DFT-r2SCAN predicts that cubic AlN (F-43m, #216) (uniaxially strained by -1% along [110]) has a ρ_calc of 3.281 g/cm^3, a mean NN distance of 1.886 angstrom, a d_min(N–first shell) of 1.886 angstrom, a distance from nitrogen to the furthest atom in its first coordination sphere of 1.891 angstrom and a mean lateral strain ε_lat of 0.225 %. When unstrained AlN (P63mc) is measured, the density is 3.25 g/cm³ (ceramic). DFT-r2SCAN gives Ba1 C4 Mg1 (Cmmm, #65) (in the unit cell of CaMgC4) (remark: without LO-TO splitting) a highest-frequency Γ mode without LO–TO splitting of 2100 cm^-1. DFT-r2SCAN predicts that Rb2CdF4 (I4/mmm) (-0.8% biaxial strain in the (001) plane) has a perpendicular strain ε⊥ along the (001) normal of 0.549 %. PBEsol+SOC gives Co1 Si6 Sr1 (P4/mmm, #123) a DOS within ~0.2 eV of EF of 0.276 states/eV per atom. DFT-r2SCAN predicts that Pd2Ni3In3 (P-62m) (remark: without LO-TO splitting) has a highest-frequency Γ mode without LO–TO splitting of 242 cm^-1. WC gives Ca1 Cs2 H4 (I4/mmm, #139) a cell volume per atom of 22.3 Å³/atom. DFT-PBEsol gives MoRu2Ni (P-6m2) (at 3 GPa) a ρph(300 K) in the ab plane of 21.63 μΩ cm, a ρc (phonon-limited, 300 K) of 28.17 μΩ cm, an EPC constant λ of 0.711 and an electron mean free path λ (300 K) of 2.797 nm. PET-OMAD-S (machine-learned potential) predicts that Li2 Pb1 Se3 Sn1 (Cm, #8) has a formation energy from the elements of -0.78 eV per atom.